With optB88-vdW//rev-vdW-DF2, we obtain for NH2NH* on O-precovered Ru(0001), 5.9 O nm⁻² (1.02 nm² cell) (remark: the same calculation in rev-vdW-DF2 missed its lab check on clean surfaces) an energy of formation from NH3(g) and H2(g) of 0.15 eV and a change in E_ads with respect to the pristine surface (positive = less strongly bound) of 0.07 eV.

With HISS, we obtain for F on O's site in amorphous InGaZnO4 (cooled at 3 K/ps) (at an O site originally bonded to Ga at 1.87 Å, Zn at 2.06 Å, In at 2.12 Å, Fermi level at the conduction band minimum, against ½F2 and ½O2) (remark: a learned potential made the glass; not checked against measurements; one site in one model; includes a lasting rearrangement of the glass) an E_form, charge state +1 of -0.92 eV.

Calculations on the cyclic adsorbate cyclo[CCHCH(O)CHCHCH] on a Mo(110) slab with RPBE//rev-vdW-DF2 (remark: the same calculation in rev-vdW-DF2 missed its lab check; some starts fell apart, so it may be short-lived) yield a formation energy taking H2O(g), CH4(g) and H2(g) as reference states of 6.89 eV.

Calculations on Al(Me-amd) adsorbed on Rh(111) (Me-amd: N,N'-dimethylacetamidinate) with RPBE//rev-vdW-DF2 (remark: the same calculation in rev-vdW-DF2 missed its lab check) yield a ΔE_form (ref. Al(s), CH4(g), NH3(g), H2(g)) of 3.04 eV.

Calculations on Ni(CH2CHCH2) adsorbed on NiSi(111) exposing both Ni and Si atoms with RPBE//rev-vdW-DF2 (remark: the same calculation in rev-vdW-DF2 missed its lab check) yield a formation energy E_f with respect to solid nickel and gaseous CH4 and H2 of 2.17 eV.

Calculations on the cyclic adsorbate cyclo[CH(O)CHCHCHCH] on an Ir(111) slab with optB88-vdW//rev-vdW-DF2 (remark: the same calculation in rev-vdW-DF2 missed its lab check) yield a formation energy taking H2O(g), CH4(g) and H2(g) as reference states of 4.60 eV.